First-principles data

formula; system; functional; remark; EIS − [E(neutral passivated site) + E(HF, gas)] [eV]; transition state (TS) energy with the non-interacting neutral passivated defect and HF gas molecule as the reference [eV]; energy of the reaction end point, taking the isolated charge-neutral passivated site plus HF(g) as zero [eV]; total-energy change from separated reactants to separated products [eV]
a Si dangling bond (backed by two Si and one O) near the interface of HfO2 on Si(001); 0.4 Å into the Si from interface 1, the upper (001) face of Si against HfO2, total charge 0, reaction: Si-H + HF → Si-F + H2; r2SCAN; "one path at one site in one model; not checked against measurements"; 0.00; 0.65; -1.02; -1.28